Simulation summary

r²SCAN-D4//ωB97X-D3(BJ) predicts that the gas-phase ligand exchange ScCp3 + AlH3 → ScHCp2 + AlH2Cp (remark: not checked against measurements) has an enthalpy change from reactants to products at 298 K of 27.4 kJ mol⁻¹. CCSD(T)//PBE0-D3(BJ) gives the gas-phase reaction Ru(cod)(CO)3 → Ru(cod)(CO)2 + CO (cod: 1,5-cyclooctadiene) (remark: the same calculation in ωB97M-V missed its lab check) a molar enthalpy of reaction at 298 K of 133.0 kJ mol⁻¹. PBE0-D3(BJ)//ωB97X-D3(BJ) predicts that the gas-phase reaction CH3C(O)OH + cyclo[NHSiH2NHSiH2] → CH3C(O)OSiH2NHSiH2NH2 (second reactant: a molecular model of a silazane ring of two Si; surface modeled: silicon nitride) (remark: not checked against measurements; a structure keeps a stray imaginary mode) has an enthalpy change from reactants to products at 298 K of -134.9 kJ mol⁻¹. ωB97M-V//ωB97X-D3(BJ) gives the gas-phase ligand exchange Ir(EtCp)(chd) + Al(CH3)3 → Ir(CH3)(chd) + Al(EtCp)(CH3)2 (chd: 1,3-cyclohexadiene) (remark: not checked against measurements) an enthalpy change from reactants to products at 298 K of 187.2 kJ mol⁻¹, a ΔG_rxn (100 °C, 1 bar) of 178.8 kJ mol⁻¹, a ΔG_rxn (200 °C, 1 bar) of 176.0 kJ mol⁻¹, a ΔG_rxn (300 °C, 1 bar) of 173.2 kJ mol⁻¹ and a ΔG_rxn (400 °C, 1 bar) of 170.3 kJ mol⁻¹. ωB97M-V//ωB97X-D3(BJ) predicts that the gas-phase ligand exchange Pt(MeCp)(CH3)3 + BH3 → PtH(MeCp)(CH3)2 + BH2CH3 (remark: not checked against measurements) has an enthalpy change from reactants to products at 298 K of -71.5 kJ mol⁻¹, a ΔG_rxn (100 °C, 1 bar) of -80.4 kJ mol⁻¹, a ΔG_rxn (200 °C, 1 bar) of -83.1 kJ mol⁻¹, a ΔG_rxn (300 °C, 1 bar) of -85.8 kJ mol⁻¹ and a ΔG_rxn (400 °C, 1 bar) of -88.6 kJ mol⁻¹. ωB97M-V//ωB97X-D3(BJ) predicts that the gas-phase ligand exchange Si(CH3)3(N(CH3)2) + SiH3N(CH3)2 → Si(CH3)2(N(CH3)2)2 + SiH3CH3 (remark: not checked against measurements) has an enthalpy change from reactants to products at 298 K of -19.7 kJ mol⁻¹, a ΔG_rxn (100 °C, 1 bar) of -10.2 kJ mol⁻¹, a ΔG_rxn (200 °C, 1 bar) of -7.2 kJ mol⁻¹, a ΔG_rxn (300 °C, 1 bar) of -4.2 kJ mol⁻¹ and a ΔG_rxn (400 °C, 1 bar) of -1.0 kJ mol⁻¹. r²SCAN-D4//PBE0-D3(BJ) gives the gas-phase reaction AlCl2(NMe2) → AlHCl2 + MeN=CH2 (remark: not checked against measurements) a reaction enthalpy change, ΔH_rxn (298 K) of 189.3 kJ mol⁻¹. ωB97M(2)//PBE0-D3(BJ) gives the gas-phase reaction Ru(acac)2 + H2O → Ru(OH)(acac) + Hacac (acac: acetylacetonato) (remark: not checked against measurements; a ground state's spin is unsure; a structure keeps a stray imaginary mode) a reaction enthalpy change, ΔH_rxn (298 K) of 170.0 kJ mol⁻¹.